When Mg2GaBiO6 (R3) (-3% biaxial strain in the (10-10) plane) is calculated with DFT-r2SCAN, the εs is 12.